formula  space group  method  n-type doping limit below the CBM [eV]  E_pin(p-type) − E_VBM [eV]
SnGe₇Te₈  R3m  the study of doping limits (r²SCAN+rVV10, against HSE06's band edges)  0.689  -0.62